Calculated properties

r2SCAN molecular dynamics predicts that the recoil ejection of CuH from the surface of initially bare Cu(111), then modified (added H: 13.7 per nm²) (kick along the outward normal to the group CuH as a whole with ligands that it shared with its neighbours, which has 9 Cu-Cu, 2 Cu-H and 2 H-Cu bonds to the surface and whose Cu lies 0.79 Å below the highest atom, 0.66 nm² cell at 0 K, one trajectory after a recoil of 5.716 eV) has a potential energy gain after 132.57 fs of 5.03 eV and a potential energy gain after 180.97 fs of 5.18 eV.
r2SCAN+rVV10 gives the reaction HF(g) → HF(surface, split or whole) on initially bare tetragonal SrTiO3(001), TiO2-ended, after adsorbing 7.4 HF per nm² (1.21 nm² cell) (remark: not checked against measurements; a rebuilt layer, which a real surface needn't reach) a mean ΔE_rxn from zero up to this coverage of -1.86 eV and an incremental reaction energy, averaged from 5.0 per nm² up to this coverage of -1.55 eV.
binary-encounter-Bethe (BEB) theory on G0W0 levels//ωB97X-D3(BJ) predicts that gaseous AlH(NCO) (name: hydrido(isocyanato)aluminium) (remark: not checked against measurements) has a rate coefficient for ionization by electron impact (Maxwell–Boltzmann distribution, k_BT_e = 2 eV) of 3.2e-16 m³/s, a rate coefficient for ionization by electron impact (Maxwell–Boltzmann distribution, k_BT_e = 3 eV) of 2.2e-15 m³/s, a rate coefficient for ionization by electron impact (Maxwell–Boltzmann distribution, k_BT_e = 5 eV) of 1.3e-14 m³/s and a rate coefficient for ionization by electron impact (Maxwell–Boltzmann distribution, k_BT_e = 10 eV) of 6.1e-14 m³/s.
ωB97M-V/C-PCM//B3LYP-D4 gives water attack on cluster-modeled ZrO₂ (Zr(OH)₃-OZr(OH)₃) with Zr-O bond rupture in aqueous solution (microsolvated by 2 additional waters, hydrolysis in pure water) (remark: this method missed its lab check; the change with temperature is unreliable; rough, as its top isn't a saddle; the metal has fewer neighbors than in many solids, so may react far more easily than its film; the metal may hold too few waters; ωB97M-V's barriers on metals are below measured ones; forms with a further bridge, which can be much lower, were left out) a log10 k (Eyring, per bond, k in s⁻¹, 80 °C, pure water) of 1.6 and a log10 k (Eyring, per bond, k in s⁻¹, 160 °C, pure water) of 3.6.
r2SCAN on HSE06 geometries predicts that Al on B's site next to O on N's site in h-BN [P63/mmc] (at the measured lattice, charge 0, spin 1/2, about Cs symmetry, nucleus: B with 3 N at 1.47 to 1.51 Å, with the most spin) has a boron-11 quadrupole coupling constant (QCC) of 1.70 MHz and a ∫(ρ↑ − ρ↓) dV over the atom's Voronoi cell of 0.290 electrons.
rev-vdW-DF2//r2SCAN+rVV10 predicts that the reaction Ga* + 3 F* + 3 H(Me2amd)(g) → Ga vacancy + Ga(Me2amd)3(g) + 3 HF(g) (Me2amd = N,N'-dimethylacetamidinate) at a top Ga atom (originally bonded to 6 F) on GaF₃(011̄2) surface at a six-coordinate site (2.01 nm^2 surface supercell) (remark: r2SCAN+rVV10 missed its lab check on which materials etch) has an overall energy of reaction per atom etched of 3.73 eV.
transition-state theory on r2SCAN+rVV10 gives the reaction O-H* + Zr(OtBu)4 → O-Zr(OtBu)3* + tBuOH (first ligand exchange) on hydroxylated monoclinic ZrO₂(1̄11) surface bearing 4.5 bridging OH per nm² (slab area 1.33 nm² per cell) (remark: this method missed its lab check on barriers; the products lie above the transition state) a log10 k for the surface reaction of the adsorbed reactant (k in s⁻¹, 100 °C) of 2.4, a log10 k for the surface reaction of the adsorbed reactant (k in s⁻¹, 200 °C) of 4.5, a log10 k for the surface reaction of the adsorbed reactant (k in s⁻¹, 300 °C) of 5.9 and a log10 k for the surface reaction of the adsorbed reactant (k in s⁻¹, 400 °C) of 6.8.
PW6B95-D3(BJ)//ωB97X-D3(BJ) gives the association complex formed by Co(CH₂CHCH₂)(CO)₃ and Al(C₂H₅)₃ in the gas phase before they exchange ligands to yield Co(C₂H₅)(CO)₃ and Al(CH₂CHCH₂)(C₂H₅)₂ (spin multiplicity 1) (remark: not checked against measurements) a relative enthalpy at 298 K (vs. separated reactants) of -37.3 kJ/mol.
DD-PBE0 on HSE06 geometries predicts that the C_Si–Hf_Si center in beta-Si₃N₄ (-1 charge state, S = 1/2, symmetry close to Cs) has a summed spin population Σρ(C) of 0.63 electrons, a summed spin population Σρ(Hf) of 0.03 electrons, a summed spin population Σρ(N) of 0.22 electrons and a summed spin population Σρ(Si) of 0.12 electrons.
DD-PBE0 on HSE06 geometries gives Mn on Ga's site next to Sc on Ga's site in wurtzite GaN [P63mc] (charge +2, spin 1, about Cs symmetry, nucleus: Ga with 4 N at 1.92 to 2.08 Å, 3.19 Å from the atom with the most spin) a ⁶⁹Ga quadrupole coupling constant of 35.6 MHz and a ∫(ρ↑ − ρ↓) dV over the atom's Voronoi cell of 0.008 electrons.
HSE06-D3//r2SCAN+rVV10 predicts that SiMe3(NHSiMe3) adsorbed on bare monoclinic HfO2(001) (coverage 0.95 per nm², reacted: split into SiC3H10N (on Hf) and SiC3H9 (on O), 1 Si-N bond opened) (remark: not checked against measurements; the surface is metastable, as it has a lower form; other products may be lower) has a ΔE_ads, reactive, from the gas phase (exothermic < 0) of -3.37 eV.
r2SCAN+rVV10 predicts that the etch step (*O)3SiF + HCl(g) → (*O)2SiClF + *OH (HCl breaking the Si-O back bond) on a-SiO₂ with 4.1 F atoms/nm² (site: Si, initial bonds: F 1.56 Å, O 1.61 Å, O 1.62 Å, O 1.64 Å, bond broken: 1.64 Å, cell area: 1.45 nm²) (remark: one patch of a glass that a learned potential made; one site of one small amorphous model; the surface is metastable, as it has a lower form) has a change in surface-normal dipole per cell at the TS vs. the pre-reaction surface (outward positive) of -0.31 e Å and an outward supercell dipole with surface-bound products minus that of the starting surface of 0.01 e Å.
B3LYP-D4/C-PCM with 12 explicit outer waters gives Ce(H₂P₂O₇)(H₂O)₇⁺ (aq) (capped square antiprismatic, doublet, ligand bound by 2 phosphoryl O, protonated at phosphoryl O ×2; ligand, in any protonation state: pyrophosphate) a mean Ce–O_phosphoryl distance of 2.556 angstrom, a ⟨r(Ce–OH2)⟩ of 2.637 angstrom, a number of H-bonds donated by the solute to the outer waters of 10 and a number of H-bonds accepted from outer-shell waters of 7.
B3LYP-D4/C-PCM predicts that the third intermediate in the aqueous cleavage of the Si-N bond of SiF3-N(SiH3)2 (a cluster model of silicon nitride) by F⁻ (1 further explicit water, etchant at 1 mol/L, associative path; at this point: adduct) has a Si(central)–N(leaving) bond length of 2.098 angstrom, a new Si–O bond length of 1.724 angstrom and an entering group–reaction centre–leaving group bond angle of 88 °.
DFT-HSE06 gives interstitial C near the interface between nitrided SiO₂ and the polar faces of 4H-SiC (0.6 Å into the amorphous SiO2 from interface 2, the C face, (000-1), of 4H-SiC against nitrided SiO2, bonded to 1 N + 1 O + 1 Si at charge +2, bonded to 1 N + 1 O + 2 Si at charge -2, Fermi level at the VBM of 4H-SiC, against graphite) (remark: one site in one model; not checked against measurements) an E^f (q = +2) of 2.90 eV.
r2SCAN+rVV10 gives the reaction W-O + NH3 → W-NH2 + H-O of one molecule with one W-O bond in WO₃ with an amorphous structure (precursor state, intact molecule beside a representative 1.93 Å bond in a 109° W–O–W bridge, target W bound to 6 O, departing O to 2 W) (remark: a learned potential made the glass; its cells are open ones, with large voids) a Bader charge on the attacked W atom of 3.04 e, a Bader charge on the leaving O atom of -1.03 e, a partial charge (Bader) on the molecule's N of -1.20 e and a Bader effective charge of the H atom that undergoes transfer of 0.50 e.